{"formula": "thermal ALD of NiSi on Ni/Si-terminated NiSi(111) from Ni(CH2CHCH2)Cp, then SiH4, then H2", "case": "doses: 10 Pa for 2 s then 100 Pa for 10 s then 100 Pa for 10 s, with 5 s purges", "xc": "a mean-field microkinetic model on RPBE//rev-vdW-DF2 (worse than guessing on published processes)", "remark": "this model missed its lab check; the model has no sink for the precursor's carbon, so any that stays limits growth; no growth of NiSi; that may be false, as this functional puts deposition too far uphill", "net GPC (Ni, 100 °C) [atoms/nm²]": 0.00, "net GPC (Si, 100 °C) [atoms/nm²]": 0.00}